We ran LAK on r²SCAN geometries on an O atom (bonded to 1 In, 1 Ga and 1 Zn; 3.01 Å from the defect) at interstitial H (charge -1; as H on metal; nearest metals Zn at 1.7 Å, Zn at 1.8 Å, Zn at 3.5 Å, Ga at 3.6 Å and In at 3.7 Å) in low-density a-InGaZnO$_4$ (ρ = 5.24 g/cm³) (remark: such values missed their lab check; a learned potential made the glass; usually not the lowest form at this charge; includes a lasting rearrangement of the glass) and found that its C_Q(¹⁷O) is 4.89 MHz. We ran r²SCAN on an O atom (bonded to 1 In, 2 Ga and 1 Zn; 2.75 Å from the defect) at an O vacancy (charge 0; the missing O was bonded to 2 In and 1 Ga; nearest metals Ga at 1.6 Å, In at 1.9 Å, In at 2.6 Å, Zn at 2.7 Å and Zn at 2.9 Å) in amorphous In-Ga-Zn-O (In:Ga:Zn = 2:1:1) (remark: such values missed their lab check; a learned potential made the glass) and found that its C_Q(¹⁷O) is -3.12 MHz and its electric field gradient asymmetry parameter is 0.38. We ran HSE06 on r²SCAN geometries on an O atom (bonded to 1 Ga and 3 Zn; 3.18 Å from the defect) at an O vacancy holding two H (charge +2; as one H on metal and a hydroxyl; the missing O was bonded to 2 Ga and 1 Zn; nearest metals Ga at 1.7 Å, Ga at 2.1 Å, Zn at 2.2 Å, Zn at 3.3 Å and Zn at 3.5 Å) in amorphous Ga-Zn oxide (Ga:Zn = 1:1) (remark: such values missed their lab check; a learned potential made the glass) and found that its C_Q(¹⁷O) is 3.38 MHz. When an O atom (bonded to 1 In, 1 Ga and 2 Zn; 3.19 Å from the defect) at an O vacancy holding one H (charge +1; as H on metal; the missing O was bonded to 1 In, 1 Ga and 2 Zn; nearest metals Zn at 2.0 Å, Zn at 2.0 Å, In at 2.5 Å, Ga at 2.9 Å and Ga at 3.2 Å) in amorphous In-Ga-Zn oxide (In:Ga:Zn = 3:1:2) is calculated with LAK on r²SCAN geometries (remark: such values missed their lab check; a learned potential made the glass), the C_Q(¹⁷O) is -2.71 MHz. When an O atom (bonded to 4 In at 2.11 to 2.29 Å) in amorphous In2O3 (defect-free, quenched sample 3) is calculated with HSE06 on r²SCAN geometries (remark: such values missed their lab check; a learned potential made the glass; the sign means little, as η is near 1), the C_Q(¹⁷O) is 2.93 MHz. We ran r²SCAN on an O atom (bonded to 2 Ga and 1 Zn; 3.12 Å from the defect) at an O vacancy (charge 0; the missing O was bonded to 1 In, 1 Ga and 1 Zn; nearest metals Ga at 1.4 Å, In at 1.8 Å, Zn at 2.4 Å, Zn at 3.2 Å and Zn at 3.3 Å) in amorphous In-Ga-Zn-O (In:Ga:Zn = 1:1:2) (remark: such values missed their lab check; a learned potential made the glass) and found that its C_Q(¹⁷O) is 4.63 MHz and its electric field gradient asymmetry parameter is 0.68. When an O atom (bonded to 3 In and 1 Ga; 2.94 Å from the defect) at interstitial H (charge -1; as a hydroxyl; nearest metals Ga at 2.5 Å, In at 2.6 Å, Ga at 2.8 Å, In at 3.2 Å and In at 3.3 Å) in a-In-Ga-O (cation ratio In:Ga = 1:1) is calculated with HSE06 on r²SCAN geometries (remark: such values missed their lab check; a learned potential made the glass; metals trap two of the electrons, and in HSE06 such forms are almost never as stable as charge +1), the C_Q(¹⁷O) is -2.20 MHz. We ran LAK on r²SCAN geometries on an O atom (bonded to 3 In and 1 Ga; 3.03 Å from the defect) at interstitial H (charge -1; as H on metal; nearest metals In at 1.8 Å, Zn at 1.9 Å, Ga at 2.7 Å, In at 2.9 Å and In at 3.3 Å) in amorphous In-Ga-Zn-O (In:Ga:Zn = 3:1:1) (remark: such values missed their lab check; a learned potential made the glass; usually not the lowest form at this charge; the sign means little, as η is near 1) and found that its C_Q(¹⁷O) is -1.95 MHz. When an O atom (bonded to 1 In and 3 Zn; 3.72 Å from the defect) at interstitial H (charge +1; as a hydroxyl; nearest metals Zn at 2.3 Å, Zn at 2.4 Å, Zn at 2.4 Å, In at 2.5 Å and Ga at 3.0 Å) in amorphous In-Ga-Zn-O (In:Ga:Zn = 4:2:3) is calculated with HSE06 on r²SCAN geometries (remark: such values missed their lab check; a learned potential made the glass), the C_Q(¹⁷O) is -3.42 MHz. When an O atom (neighbours Ga at 1.85 Å (which has 5 O), Ga at 1.93 Å (4 O), In at 2.09 Å (6 O); 3.81 Å from the defect) at interstitial H (charge -1; as H on metal; nearest metals In at 1.8 Å, Ga at 1.9 Å, Ga at 3.2 Å, In at 3.3 Å and Ga at 3.7 Å) in a-In-Ga-O (cation ratio In:Ga = 1:2) is calculated with r²SCAN (remark: such values missed their lab check; a learned potential made the glass; usually not the lowest form at this charge), the C_Q(¹⁷O) is 5.96 MHz and the electric field gradient asymmetry parameter is 0.36. When an O atom (bonded to 1 Ga and 2 Zn; 3.04 Å from the defect) at interstitial H (charge +1; as a hydroxyl; nearest metals Zn at 2.5 Å, Zn at 2.5 Å, In at 2.7 Å, Ga at 2.9 Å and Zn at 3.0 Å) in amorphous In-Ga-Zn-O (In:Ga:Zn = 1:3:6) is calculated with HSE06 on r²SCAN geometries (remark: such values missed their lab check; a learned potential made the glass; the structure isn't a minimum in HSE06), the C_Q(¹⁷O) is 4.31 MHz. We ran r²SCAN on an O atom (bonded to 2 In and 2 Zn; 2.78 Å from the defect) at an O vacancy (charge 0; the missing O was bonded to 1 In and 2 Zn; nearest metals In at 1.2 Å, Zn at 2.3 Å, Zn at 2.4 Å, In at 3.0 Å and Zn at 3.1 Å) in amorphous In-Ga-Zn oxide (In:Ga:Zn = 2:1:3) (remark: such values missed their lab check; a learned potential made the glass; includes a lasting rearrangement of the glass) and found that its C_Q(¹⁷O) is 3.12 MHz and its electric field gradient asymmetry parameter is 0.66. When an O atom (bonded to 1 In, 1 Ga and 1 Zn; 2.86 Å from the defect) at an O vacancy (charge 0; the missing O was bonded to 3 Ga; nearest metals Ga at 1.4 Å, Ga at 1.6 Å, Ga at 3.3 Å, Zn at 3.3 Å and Zn at 3.3 Å) in amorphous In-Ga-Zn-O (In:Ga:Zn = 1:3:2) is calculated with LAK on r²SCAN geometries (remark: such values missed their lab check; a learned potential made the glass), the C_Q(¹⁷O) is 3.64 MHz. We ran LAK on r²SCAN geometries on an O atom (bonded to 2 Ga and 2 Zn; 2.98 Å from the defect) at an O vacancy holding one H (charge -1; as H on metal; the missing O was bonded to 3 Ga; nearest metals Ga at 1.8 Å, Ga at 2.4 Å, Ga at 2.5 Å, Ga at 2.6 Å and Zn at 3.0 Å) in a-Ga-Zn-O (cation ratio Ga:Zn = 2:1) (remark: such values missed their lab check; a learned potential made the glass; metals trap two of the electrons, and in HSE06 such forms are almost never as stable as charge +1) and found that its C_Q(¹⁷O) is -3.14 MHz. We ran r²SCAN on an O atom (bonded to 2 In and 1 Ga at 1.87 to 2.31 Å) in amorphous In-Ga-Zn-O (In:Ga:Zn = 10:1:1) (sample 4, generated by quenching, no defect introduced) (remark: such values missed their lab check; a learned potential made the glass) and found that its C_Q(¹⁷O) is 4.97 MHz and its electric field gradient asymmetry parameter is 0.50. When an O atom (bonded to 4 In; 2.76 Å from the defect) at an O vacancy (charge +2; the missing O was bonded to 3 In; nearest metals In at 2.2 Å, In at 2.3 Å, In at 2.3 Å, In at 3.6 Å and In at 3.6 Å) in a-In-Ga-O (cation ratio In:Ga = 3:1) is calculated with LAK on r²SCAN geometries (remark: such values missed their lab check; a learned potential made the glass), the C_Q(¹⁷O) is 3.54 MHz. We ran LAK on r²SCAN geometries on an O atom (bonded to 3 In and 1 Zn; 3.17 Å from the defect) at an O vacancy holding two H (charge 0; as two H on metals; the missing O was bonded to 3 In and 1 Zn; nearest metals In at 2.1 Å, Zn at 2.1 Å, In at 2.2 Å, In at 2.6 Å and Zn at 2.9 Å) in a-In-Zn-O (cation ratio In:Zn = 1:3) (remark: such values missed their lab check; a learned potential made the glass) and found that its C_Q(¹⁷O) is -1.46 MHz. We ran LAK on r²SCAN geometries on an O atom (bonded to 3 Ga; 3.18 Å from the defect) at interstitial H (charge +1; as a hydroxyl; nearest metals Ga at 2.4 Å, Ga at 2.6 Å, Ga at 2.6 Å, Ga at 3.1 Å and Ga at 3.4 Å) in Ga$_2$O$_3$ in the amorphous state (remark: such values missed their lab check; a learned potential made the glass; includes a lasting rearrangement of the glass) and found that its C_Q(¹⁷O) is 4.84 MHz. We ran r²SCAN on an O atom (bonded to 2 In, 1 Ga and 1 Zn; 3.08 Å from the defect) at an O vacancy (charge 0; the missing O was bonded to 1 Ga and 2 Zn; nearest metals Ga at 1.6 Å, Zn at 1.7 Å, Zn at 1.7 Å, Zn at 3.0 Å and Zn at 3.2 Å) in amorphous In-Ga-Zn-O (In:Ga:Zn = 5:1:3) (remark: such values missed their lab check; a learned potential made the glass) and found that its C_Q(¹⁷O) is 1.88 MHz and its electric field gradient asymmetry parameter is 0.64. When an O atom (bonded to 1 In and 3 Zn; to 2 In and 2 Zn without the defect; 3.82 Å from the defect) at interstitial H (charge -1; as a hydroxyl; nearest metals Zn at 2.5 Å, Zn at 2.6 Å, Zn at 2.7 Å, In at 2.8 Å and Zn at 3.0 Å) in amorphous In-Zn oxide (In:Zn = 1:1) is calculated with LAK on r²SCAN geometries (remark: such values missed their lab check; a learned potential made the glass; it may ionize in a larger cell; metals trap two of the electrons, and in HSE06 such forms are almost never as stable as charge +1; includes a lasting rearrangement of the glass), the C_Q(¹⁷O) is -2.80 MHz. When an O atom (bonded to 2 In, 1 Ga and 1 Zn; 3.93 Å from the defect) at interstitial H (charge +1; as a hydroxyl; nearest metals Ga at 2.5 Å, Ga at 2.5 Å, In at 2.6 Å, Ga at 2.7 Å and In at 3.1 Å) in amorphous In-Ga-Zn-O (In:Ga:Zn = 2:2:1) is calculated with r²SCAN (remark: such values missed their lab check; a learned potential made the glass; the sign means little, as η is near 1), the C_Q(¹⁷O) is 3.17 MHz and the electric field gradient asymmetry parameter is 0.92.